Calculated properties

[GGA-PBEsol] HfV (space group P-6m2, no. 187), on the lattice of TiV: mean distance to the nearest neighbour = 2.754 Å, mean distance from the Hf site to its 12 nearest neighbours = 2.765 Å
[r²SCAN] CoNiGeSi (space group Pmn21, no. 31), -3.6% biaxial strain in the (001) plane: density of states within about 0.2 eV of the Fermi level = 0.381 states/eV per atom
[MEAM (force field)] MnFe2 (space group P-3m1, no. 164): elastic constant C44 = 62.99 GPa, Poisson's ratio (Hill average) = 0.277, longitudinal speed of sound in a polycrystal = 5.685 km/s, transverse speed of sound in a polycrystal = 3.159 km/s, elastic Debye temperature = 458.6 K
[GGA-PBEsol] LiVF3 (space group R-3), -1.5% biaxial strain in the (0001) plane: lattice constant a = 4.749 Å, lattice constant c = 15.26 Å, density = 3.838 g/cm³, mean distance to the nearest neighbour = 1.924 Å, shortest distance from Li to its first shell of neighbours = 1.892 Å, longest distance from Li to its first shell of neighbours = 2.107 Å
[DFT-LDA] InAlPAs (space group P3m1), +1% biaxial strain in the (0001) plane: volume = 24.2 Å³ per atom
[GGA-PBE] RhCo3 (space group Pmm2, no. 25), -3% uniaxial strain along [001]: net moment = 1.42 μB per atom
[PET-OMat-S (machine-learned potential)] bismuth sulfide (Bi2S3), 2D sheet (remark: without LO-TO splitting): top optical phonon = 289 cm⁻¹
[GGA-PBEsol] Sn2CGe (space group Pmn21, no. 31), at 3 GPa: volume = 20.6 Å³ per atom